Pb2La4I3 [P-3m1]; r2SCAN+rVV10; DOS at the Fermi level (SOC included): 0.30 per eV per atom
Ca₂LaIr₉ [R3̄m]; DFT-r2SCAN; DOS at the Fermi level (SOC included): 0.99 per eV per atom; E_coh with spin-orbit coupling: 5.90 eV/atom
Y₂AuGa [Amm2]; DFT-r2SCAN; DOS at the Fermi level (SOC included): 0.59 per eV per atom
YbCu3Mn4O12 [Im-3]; r2SCAN+U; DOS at the Fermi level (SOC included): 0.31 per eV per atom
BiPuO₄ [I4₁/amd]; DFT-r2SCAN; DOS at the Fermi level (SOC included): 0.29 per eV per atom
MgNi₇Sb₂ [I4/mmm]; DFT-r2SCAN; DOS at the Fermi level (SOC included): 0.73 per eV per atom
ThPa₂O₆ [P3̄m1]; DFT-r2SCAN; DOS at the Fermi level (SOC included): 0.61 per eV per atom
Mn₄Pd₇Au [P1̄]; DFT-r2SCAN; DOS at the Fermi level (SOC included): 0.44 per eV per atom
CrU₂N₃ [Immm]; DFT-r2SCAN; DOS at the Fermi level (SOC included): 0.75 per eV per atom
ThCu₄Al₈ [I4/mmm]; DFT-r2SCAN; DOS at the Fermi level (SOC included): 0.36 per eV per atom
CdTl₂GePo₄ [I4̄2m]; r2SCAN+rVV10; DOS at the Fermi level (SOC included): 0.03 per eV per atom
anti-ThCr2Si2-type Er2BiO2 [I4/mmm]; DFT-r2SCAN; DOS at the Fermi level (SOC included): 0.10 per eV per atom
BiZrSi₂O₈ [I4̄m2]; DFT-r2SCAN; DOS at the Fermi level (SOC included): 0.21 per eV per atom
Sr₃Pt₂Ge₄ [C2/m]; DFT-r2SCAN; DOS at the Fermi level (SOC included): 0.31 per eV per atom
CaTiSb2 [R-3m]; r2SCAN+rVV10; DOS at the Fermi level (SOC included): 0.29 per eV per atom
IrSn [P6/mmm]; DFT-r2SCAN; DOS at the Fermi level (SOC included): 0.31 per eV per atom